Computed values

Task: estimate the r2SCAN-D4/SMD//B3LYP-D4 result for the aqueous cleavage of the Sn-O bond of SnF3-OSi(OH)3 (a cluster model of a silicate of Sn) by HCl (3 further explicit waters, etchant at 1 mol/L, its parts already together, a path on which the metal first binds the new group) (remark: this method missed its lab check; includes the metal's uptake of water; the metal may hold too few waters; forms with a further bridge, which can be much lower, were left out).
Answer: ΔG of the reactant complex vs. separated reactants (25 °C) -107.7 kJ mol⁻¹, ΔG<sub>TS1</sub> relative to the sum of the isolated reactants (Sn–Cl bond making, T = 25 °C) -67.4 kJ mol⁻¹, relative Gibbs energy of intermediate 1 (bond intact, new group other than H2O on the metal center, 25 °C, separated reactants = 0) -141.4 kJ mol⁻¹, TS2 free energy referenced to the free reactants (H-transfer step, T = 25 °C) -140.0 kJ mol⁻¹, Gibbs free energy of the second intermediate (bond intact, new non-water ligand on the metal) relative to the separated reactants at 25 °C -140.2 kJ mol⁻¹ and Gibbs energy ΔG of the Sn–O bond-breaking transition state TS3 at 25 °C referenced to infinitely separated reactants -92.0 kJ mol⁻¹